Simulation summary

At the r2SCAN+rVV10 level, monoclinic BaSr$_{7}$In$_{4}$O$_{12}$Cl$_{4}$ (#8) shows a formation energy from the elements of -2.6 eV per atom.
According to r2SCAN, hexagonal Re$_{2}$RuC (#187) has a formation energy from the elements of 0.0 eV per atom.
At the rev-vdW-DF2 level, ZrSnSe3 (R-3) shows a formation energy from the elements of -0.9 eV per atom.
At the r2SCAN+rVV10 level, orthorhombic In$_{4}$TeSe$_{5}$ (#74) shows a formation energy from the elements of -0.6 eV per atom.
At the PBEsol level, tetragonal NbMo$_{2}$O$_{3}$ (#123) shows a formation energy from the elements of -1.6 eV per atom.
According to r2SCAN, TlPb7 (Fm-3m) has a formation energy from the elements of 0.0 eV per atom.
According to r2SCAN, monoclinic Ti$_{5}$O$_{7}$ (#12) has a formation energy from the elements of -3.1 eV per atom.
According to r2SCAN, orthorhombic Cu$_{17}$AlP$_{9}$ (#25) has a formation energy from the elements of -0.1 eV per atom.
According to r2SCAN, trigonal Al$_{38}$VN$_{39}$ (#157) has a formation energy from the elements of -1.6 eV per atom.
At the r2SCAN level, tetragonal ThCoGa (#129) shows a formation energy from the elements of -0.4 eV per atom.
According to r2SCAN, tetragonal In$_{3}$GaN$_{4}$ (#121) has a formation energy from the elements of -0.2 eV per atom.
At the r2SCAN+rVV10 level, orthorhombic Li$_{5}$InTe$_{3}$ (#62) shows a formation energy from the elements of -1.0 eV per atom.
According to r2SCAN, tetragonal Ir$_{2}$InGa (#123) has a formation energy from the elements of -0.3 eV per atom.
At the r2SCAN level, monoclinic Sn$_{3}$VMo$_{3}$SbO$_{16}$ (#6) shows a formation energy from the elements of -1.9 eV per atom.
At the r2SCAN level, cubic Ni$_{4}$Zn$_{3}$Ge (#229) shows a formation energy from the elements of -0.2 eV per atom.
According to r2SCAN+U, orthorhombic MnAlBO$_{4}$ (#62) has a formation energy from the elements of -2.8 eV per atom.